compound & space group & case & method & result \\
\hline
rhombohedral SrMg2V2O8 & R3m & - & HSE06+BSE & binding energy E_b of the lowest-energy direct exciton 1.687 eV; first bright exciton energy E_X 3.117 eV; refractive index at λ = 589 nm from the Bethe–Salpeter equation 2.079 \\
MgPt5Ga & P4/mmm & As substituting for Ga, 1 in 4 & DFT-HSE06 & D(E) averaged from about 0.4 eV below to about 0.4 eV above E_F 0.526 states/eV per atom \\
orthorhombic Sc2Se3 (scandium(III) selenide) & Fddd & - & DFT-PBEsol & V/N 23.2 A^3/atom \\
MgV4S8 & F-43m & Te substituting for S (4-fold site), 1 in 32 & DFT-r2SCAN & substitution energy 1.61 eV \\